{"formula": "amorphous Al-Hf-Nb-O (cation ratio Al:Hf:Nb = 58:21:21)", "xc": "r²SCAN+rVV10", "remark": "a learned potential made the glass", "material density [g cm⁻³]": 5.144, "modulus of elasticity in tension [GPa]": 142.453, "average cation coordination number": 5.274, "bond length averaged over all bonds [Å]": 1.927, "energy of formation ΔE_f [eV per atom]": -3.234}
{"formula": "amorphous Al-Y-Sr-O (cation ratio Al:Y:Sr = 62:25:13)", "xc": "r²SCAN+rVV10", "remark": "a learned potential made the glass; this method failed its lab check; its conductivities tend to be low", "thermal conductivity (Allen-Feldman, 300 K) [W m-1 K-1]": 0.939, "coefficient of thermal diffusivity at 300 K [mm²/s]": 0.416}
{"formula": "amorphous germanium-silicon-tellurium (8 at.% Ge, 12 at.% Si and 80 at.% Te)", "xc": "r²SCAN+rVV10", "remark": "a learned potential made the glass; this method failed its lab check; its conductivities tend to be low", "AF thermal conductivity at 100 K [W m-1 K-1]": 0.113, "AF thermal conductivity at 150 K [W m-1 K-1]": 0.116, "AF thermal conductivity at 200 K [W m-1 K-1]": 0.117, "AF thermal conductivity at 250 K [W m-1 K-1]": 0.118, "AF thermal conductivity at 400 K [W m-1 K-1]": 0.118, "AF thermal conductivity at 500 K [W m-1 K-1]": 0.119}
{"formula": "amorphous Si28.5Mg16O20.5N35", "xc": "r²SCAN+rVV10", "remark": "a learned potential made the glass", "electronic dielectric constant ε_el": 3.49, "static dielectric constant κ": 9.21}
{"formula": "amorphous SiOxNy (N/(N+O) = 0.2)", "xc": "r²SCAN+rVV10", "remark": "a learned potential made the glass", "site-averaged N Born charge [e]": -2.00, "site-averaged O Born charge [e]": -1.69, "site-averaged Si Born charge [e]": 3.19}
{"formula": "amorphous Hf-Mg-O (cation ratio Hf:Mg = 67:33)", "xc": "r²SCAN+rVV10", "remark": "a learned potential made the glass", "300 K min. thermal conductivity (Cahill-Pohl) [W m-1 K-1]": 0.97, "Cahill-Pohl minimum thermal conductivity at high temperature [W m-1 K-1]": 1.1, "longitudinal wave velocity [km/s]": 5.03, "shear-wave velocity V_S [km/s]": 2.63}
{"formula": "amorphous silver-germanium-selenium-sulfur (10 at.% Ag, 17 at.% Ge, 45 at.% Se and 28 at.% S)", "xc": "r²SCAN+rVV10", "remark": "a learned potential made the glass; this method failed its lab check; its conductivities tend to be low", "AF thermal conductivity at 600 K [W m-1 K-1]": 0.158}
{"formula": "amorphous Al82Zr18 oxide", "xc": "r²SCAN+rVV10", "remark": "a learned potential made the glass", "electronic dielectric constant ε_el": 3.25, "static dielectric constant κ": 11.4}
{"formula": "amorphous Zn67Ga33 oxide", "xc": "r²SCAN+rVV10", "remark": "a learned potential made the glass; this method failed its lab check; its conductivities tend to be low", "AF thermal conductivity at 100 K [W m-1 K-1]": 0.481, "AF thermal conductivity at 150 K [W m-1 K-1]": 0.613, "AF thermal conductivity at 200 K [W m-1 K-1]": 0.699, "AF thermal conductivity at 250 K [W m-1 K-1]": 0.756, "AF thermal conductivity at 400 K [W m-1 K-1]": 0.844, "AF thermal conductivity at 500 K [W m-1 K-1]": 0.870}
{"formula": "amorphous Si78Mg22 oxynitride with 62% N", "xc": "r²SCAN", "remark": "a learned potential made the glass", "dielectric constant κ (static)": 8.014}
{"formula": "amorphous Hf-Al-Zr-Si-O (cation ratio Hf:Al:Zr:Si = 46:25:17:12)", "xc": "r²SCAN+rVV10", "remark": "a learned potential made the glass; this method failed its lab check; its conductivities tend to be low", "thermal conductivity (Allen-Feldman, 300 K) [W m-1 K-1]": 0.869, "coefficient of thermal diffusivity at 300 K [mm²/s]": 0.350}
{"formula": "amorphous Sn-Zn-Ga-O (cation ratio Sn:Zn:Ga = 43:34:23)", "xc": "r²SCAN+rVV10", "remark": "a learned potential made the glass", "material density [g cm⁻³]": 6.031, "modulus of elasticity in tension [GPa]": 111.436, "average cation coordination number": 5.072, "bond length averaged over all bonds [Å]": 2.011, "energy of formation ΔE_f [eV per atom]": -1.756}